- S2As2O9 [P21/c, No. 14], at p = 0.5 GPa: LMBJ (remark: doubtful) electron effective mass m* 1.79 m_e
- CdIn4P4S [R3m, No. 160], (0001) in-plane biaxial strain of +2%, no out-of-plane cell relaxation: r²SCAN electron effective mass m* 0.07 m_e
- Sr6TeS4Se [C2/m, No. 12], at p = 0.5 GPa: r²SCAN V/N 29.5 Å³/atom
- ScCo2Sn [Fm-3m]: GGA-PBEsol magnetization M 0.26 μ_B/atom [expt.: saturation moment per atom = 0.255 μB (at 4.2 or 5 K)]